Relaxed structures from a DFT study of Hf on Al's site next to Hf on Al's site in AlN (P63mc)

They can include metastable forms, forms that only their symmetry keeps from distorting, and reference structures, such as a clean host or a free molecule. Many lattices were held, and may come from another functional. Learned potentials proposed many of the starting structures, and made any amorphous part.

A supercell with the defect (78 Al, 2 Hf and 80 N atoms, charge +1, net moment 1 μB), relaxed in HSE06:
160
Lattice="-12.4285 0 0 6.2142 -5.3817 9.9579 -1.5536 13.4542 0" pbc="T T T"
Al -3.105 1.796 0.005
Al -4.657 4.488 0.014
Al -1.555 4.483 0.003
Al -9.318 7.127 0.044
Al -6.215 7.174 0.006
Al -3.108 7.178 0.004
Al -4.654 9.87 0.002
Al -1.55 9.871 0
Al -12.466 12.586 0.045
Al -6.198 12.564 0.007
Al -3.112 12.557 0
Al -10.885 9.86 0.07
Al -7.734 9.886 0.053
Al -9.287 12.578 0.054
N -10.884 -0.889 1.925
N -7.76 -0.894 1.929
N -4.658 -0.9 1.903
N -1.552 -0.903 1.897
N -9.322 1.789 1.896
N -6.219 1.781 1.886
N -3.106 1.792 1.91
N 0.002 1.788 1.892
N -10.872 4.485 1.889
N -7.776 4.483 1.884
N -4.658 4.486 1.932
N -1.55 4.482 1.906
N -9.322 7.162 1.923
N -6.217 7.177 1.91
N -3.107 7.182 1.907
N 0.011 7.182 1.888
N -10.879 9.863 1.94
N -7.761 9.873 1.928
N -4.662 9.87 1.895
N -1.542 9.871 1.894
Al -10.875 0.904 2.501
Al -7.772 0.901 2.5
Al -4.667 0.893 2.48
Al -1.545 0.889 2.481
Al -9.324 3.584 2.482
Al -6.236 3.572 2.454
Al -3.095 3.581 2.49
Al 0.014 3.579 2.469
Al -10.879 6.271 2.497
Al -7.77 6.266 2.49
Al -4.66 6.292 2.491
Al -1.54 6.286 2.459
Al -9.317 8.963 2.502
Al -6.208 8.977 2.495
Al -3.102 8.989 2.471
Al -0.004 8.966 2.507
Al -10.878 11.667 2.503
Al -7.761 11.667 2.513
Al -4.659 11.663 2.491
Al -1.556 11.661 2.5
N -6.257 3.559 4.336
N -1.531 6.292 4.347
N -9.324 -1.794 4.398
N -6.22 -1.791 4.401
N -3.108 -1.789 4.392
N 0.006 -1.79 4.392
N -7.78 0.891 4.394
N -4.676 0.889 4.377
N -1.541 0.885 4.378
N 1.555 0.898 4.396
N -9.325 3.581 4.379
N -3.09 3.581 4.424
N 0.026 3.574 4.361
N -7.777 6.268 4.382
N -4.656 6.296 4.424
N 1.55 6.274 4.391
N -9.321 8.966 4.397
N -6.215 8.985 4.386
N -3.1 9.004 4.363
N 0 8.97 4.399
Al -4.713 4.453 4.85
Al -3.107 1.744 4.937
Al -1.495 4.506 4.9
Al -6.254 7.198 4.944
Al -3.058 7.217 4.9
Al -7.776 -0.899 4.985
Al -4.666 -0.905 4.98
Al -1.548 -0.906 4.978
Al 1.556 -0.894 4.983
Al -9.325 1.793 4.982
Al -6.229 1.779 4.968
Al 0.004 1.789 4.972
Al -7.782 4.476 4.966
Al 1.564 4.481 4.972
Al -9.329 7.174 4.978
Al 0.011 7.181 4.986
Al -7.776 9.872 4.982
Al -4.659 9.873 4.972
Al -1.542 9.88 4.98
Al 1.555 9.869 4.983
N -4.847 4.374 6.715
N -3.112 1.649 6.833
N -1.377 4.543 6.792
N -6.335 7.24 6.837
N -2.966 7.3 6.79
N -6.239 -3.573 6.879
N -3.11 -3.594 6.876
N 0.032 -3.555 6.88
N 3.109 -3.579 6.882
N -7.781 -0.903 6.885
N -4.676 -0.931 6.878
N -1.541 -0.929 6.88
N 1.561 -0.888 6.884
N -6.238 1.75 6.875
N -0.002 1.787 6.882
N 3.102 1.793 6.886
N -7.802 4.485 6.871
N 1.587 4.487 6.874
N -9.347 7.182 6.876
N 0.025 7.195 6.883
Hf -3.073 3.641 7.433
Hf -4.594 6.279 7.434
Al -6.235 -1.796 7.471
Al -3.111 -1.799 7.463
Al 0.023 -1.783 7.476
Al 3.103 -1.795 7.475
Al -4.688 0.843 7.462
Al -1.532 0.844 7.467
Al -7.79 0.875 7.474
Al 1.557 0.893 7.475
Al -6.314 3.524 7.456
Al 0.079 3.576 7.466
Al 3.103 3.581 7.474
Al -7.822 6.281 7.464
Al -1.512 6.304 7.475
Al 1.553 6.28 7.468
Al -6.25 9.014 7.466
Al -3.07 9.047 7.462
Al 0.015 8.979 7.47
Al 3.096 8.971 7.468
N -4.665 -4.48 9.364
N -1.551 -4.486 9.359
N 1.559 -4.482 9.372
N 4.658 -4.486 9.371
N -6.22 -1.792 9.371
N -3.108 -1.798 9.361
N 0.008 -1.791 9.379
N 3.104 -1.791 9.381
N -4.658 0.893 9.362
N -1.551 0.892 9.367
N 1.553 0.899 9.379
N 4.659 0.898 9.377
N -6.202 3.593 9.354
N 0.001 3.589 9.367
N 3.112 3.588 9.374
N -7.767 6.282 9.365
N -1.543 6.285 9.383
N 1.556 6.276 9.368
N -3.092 3.568 9.486
N -4.669 6.301 9.487
Al -6.221 -3.585 9.955
Al -3.109 -3.589 9.956
Al 0.007 -3.589 9.953
Al -4.662 -0.905 9.952
Al -1.555 -0.907 9.95
Al -6.209 1.791 9.953
